When a neutral Ti vacancy (14-fold site) in Ti$_{2}$Al [P6$_{3}$/mmc, hexagonal] (36-atom cell, Al-rich) is calculated with r²SCAN+rVV10, the defect formation energy is 1.8 eV.